* As$_2$Se$_3$ with an amorphous structure, reaction Se-Se + HCl → Se-Cl + H-Se of one molecule with one Se-Se bond, at one 2.33 Å bond picked as typical, with the attacked Se bonded to 1 Se and 1 As, and the leaving Se to 1 Se and 1 As at an angle of 108° to the bond, in the product: r2SCAN+rVV10 (remark: a learned potential made the glass) Bader charge of the attacked Se 0.09 e, Bader charge of the leaving Se -0.09 e, Bader charge of the molecule's Cl -0.40 e, Bader charge of the transferred H -0.03 e
* GeSe$_2$ with an amorphous structure, reaction Se-Se + HCl → Se-Cl + H-Se of one molecule with one Se-Se bond, at one 2.35 Å bond picked as typical, with the attacked Se bonded to 1 Se and 1 Ge, and the leaving Se to 1 Se and 1 Ge at an angle of 96° to the bond, before the molecule comes: r2SCAN+rVV10 (remark: a learned potential made the glass) Bader charge of the attacked Se -0.24 e, Bader charge of the leaving Se -0.18 e